1. Cd5MgTe5S (Cm): PBEsol volume 26.0 Å³ per atom
2. CePt4In (F-43m, No. 216), -2% (001) biaxial strain: PBEsol volume 17.8 Å³ per atom